Computed values

compound & space group & case & method & remark & magnetic moment [Bohr magnetons per atom] \\
\hline
Co2NiTa & I-4m2 & - & rev-vdW-DF2 & - & 0.38 \\
CrIr7 & Fm-3m & +3% biaxial strain in the (111) plane, other dimensions held & DFT-LDA & - & 0.16 \\
FeIn2O6Sn & R-3 & (10-10)-layered antiferromagnetic order & r²SCAN & - & 0.00 \\
MoSSc2 & R-3m & - & MGGAC & - & 0.40 \\
InNi2Np2 & P4/mbm & - & GGA-PBEsol & not the ground state & 1.41 \\
CrFTe2 & R-3m & - & MS-B86bl & - & 0.70 \\
LaMnNSi & P4/nmm & uniaxial strain ∥ [001]: -2.4% & GGA-PBEsol & - & 0.30 \\
AgCoNi & P3m1 & - & GGA-PBEsol & - & 0.77 \\
BaCu2EuF2Se2 & P4mm & (001) plane strained biaxially by +1% & r²SCAN & - & 0.87 \\
Al3BaCu6Eu2 & C2/m & (010) plane strained biaxially by +2.4% & HSE & - & 1.26 \\
ReS4Se2V2 & P3m1 & - & v2-sregTM & - & 0.23 \\
Co6Si5Ti & Cmmm & - & GGA-PBEsol & - & 0.07 \\